{"formula": "ordered Sn₀.₂Si₀.₈C", "sg": "P3m1, No. 156", "case": "+1.5% (112̄0) biaxial strain", "xc": "GFN1-xTB (tight binding)", "lowest optical phonon at the zone centre (negative if imaginary) [cm⁻¹]": 89.98}
{"formula": "Al₃PAs₂", "sg": "P3m1, No. 156", "case": "pressure: 2 GPa", "xc": "DFT (PBEsol)", "lowest optical phonon at the zone centre (negative if imaginary) [cm⁻¹]": 62.70, "mean electronic relative permittivity": 9.014}
{"formula": "Sc₂GaN₃", "sg": "Immm, No. 71", "xc": "DFT-LDA", "lowest optical phonon at the zone centre (negative if imaginary) [cm⁻¹]": 124.2}
{"formula": "chalcopyrite NaPN2", "sg": "I-42d", "case": "-2.4% biaxial strain in the (001) plane, other dimensions held", "xc": "DFT (PBEsol)", "lowest optical phonon at the zone centre (negative if imaginary) [cm⁻¹]": 170.1, "mean electronic relative permittivity": 4.006, "long-wavelength refractive index (mean over directions)": 2.002, "birefringence (extraordinary less ordinary index)": 0.005}
{"formula": "Rb₂PdF₆", "sg": "Fm3̄m, No. 225", "case": "-3% (001) biaxial strain, out-of-plane dimension fixed", "xc": "DFT (PBEsol)", "lowest optical phonon at the zone centre (negative if imaginary) [cm⁻¹]": 72.61, "mean electronic relative permittivity": 2.436, "long-wavelength refractive index (mean over directions)": 1.561, "birefringence (extraordinary less ordinary index)": 0.000}
{"formula": "rhombohedral germanium telluride", "case": "pressure: 6 GPa", "xc": "DFT (PBEsol)", "remark": "doubtful: differences from other cells or methods may come from unequal k-meshes, smearings or other settings", "lowest optical phonon at the zone centre (negative if imaginary) [cm⁻¹]": 68.91}
{"formula": "TiAl2", "sg": "Fm-3m", "xc": "DFT-LDA", "lowest optical phonon at the zone centre (negative if imaginary) [cm⁻¹]": 242.7}
{"formula": "B₆N₅P", "sg": "R3, No. 146", "case": "-2.4% (0001) biaxial strain", "xc": "DFT (PBEsol)", "lowest optical phonon at the zone centre (negative if imaginary) [cm⁻¹]": 376.4, "mean electronic relative permittivity": 5.681, "long-wavelength refractive index (mean over directions)": 2.383, "birefringence (extraordinary less ordinary index)": 0.088}
{"formula": "NiSi2", "sg": "Fm-3m", "case": "+1.2% uniaxial strain along [001]", "xc": "DFT (PBEsol)", "lowest optical phonon at the zone centre (negative if imaginary) [cm⁻¹]": 308.4}
{"formula": "rocksalt tantalum carbide", "case": "-1.5% [001] uniaxial strain", "xc": "DFT (PBE)", "lowest optical phonon at the zone centre (negative if imaginary) [cm⁻¹]": 542.1}
{"formula": "Pb₃HgSe₄", "sg": "R3̄m, No. 166", "xc": "DFT (PBE)", "lowest optical phonon at the zone centre (negative if imaginary) [cm⁻¹]": 24.80}
{"formula": "NaScPBr", "sg": "R3m", "xc": "MACE-MPA-0 (machine-learned potential)", "lowest optical phonon at the zone centre (negative if imaginary) [cm⁻¹]": 75.01}
{"formula": "ordered AlSe₀.₇₅S₀.₂₅", "sg": "P3m1, No. 156", "xc": "PET-OMAD-S+D3(BJ) (machine-learned potential)", "lowest optical phonon at the zone centre (negative if imaginary) [cm⁻¹]": -30.70}
{"formula": "ordered AuIn₁.₂₅Ga₀.₇₅", "sg": "P4̄3m, No. 215", "xc": "MACE-MPA-0 (machine-learned potential)", "lowest optical phonon at the zone centre (negative if imaginary) [cm⁻¹]": 35.97}
{"formula": "GaAlNP", "sg": "Cm, No. 8", "xc": "MACE-MPA-0 (machine-learned potential)", "lowest optical phonon at the zone centre (negative if imaginary) [cm⁻¹]": 77.89}
{"formula": "ordered Sn₀.₂₅Si₀.₂₅Ge₀.₅", "sg": "P3m1, No. 156", "xc": "PET-MAD-S 1.6+D3(BJ) (machine-learned potential)", "lowest optical phonon at the zone centre (negative if imaginary) [cm⁻¹]": 42.03}